Simulation summary

Ca2CdTe3 (space group Immm), in the Ca2MgTe3 lattice by HSE06 => m_e* 0.63 m₀
Ga2STe2 (space group Imm2), +1.5% biaxial strain in the (100) plane, other dimensions held by optB88-vdW => m_e* 0.17 m₀
Cd2Mg6S5Te3 (space group P3m1), +0.5% biaxial strain in the (0001) plane by TASK => m_e* 0.40 m₀
CuCNO (space group P63mc) by r²SCAN => m_e* 0.64 m₀
C2H6N10O2 (space group P-1), -1% biaxial strain in the (001) plane by r2SCAN+D3(BJ) (remark: doubtful) => m_e* 4.21 m₀
SiN2 (space group Pa-3), +2.4% uniaxial strain along [001] by HSE06 => m_e* 0.59 m₀
As2S5 (space group C2/m) by optB88-vdW => m_e* 0.32 m₀
C46H54Si2 (space group P-1) by rVV10 (remark: doubtful) => m_e* 4.03 m₀
Hg2TlAlCl4 (space group Cm) by AM05 (remark: doubtful: it relaxed to a cell whose proportions differ from the given one's by over 8%) => m_e* 0.83 m₀
Ge2S3Se (space group Pm) by N12 (remark: doubtful: the gap is so narrow that the bands may be inverted) => m_e* 0.47 m₀
Mg2YSbO6 (space group R3), in the Mg2YBiO6 lattice by r²SCAN => m_e* 0.44 m₀
LiAgAl2Se4 (space group I-42m) by TASK => m_e* 0.27 m₀
KBa2O6I (space group R-3) by HLE16 => m_e* 1.19 m₀
RbK2Cu3P2 (space group R-3m) by LDA => m_e* 0.41 m₀
bromoform (CHBr3) (space group P63), at 2 GPa by r2SCAN+D3(BJ) => m_e* 2.86 m₀
Al8C2S7O (space group Cm), +0.75% biaxial strain in the (010) plane by r²SCAN => m_e* 0.34 m₀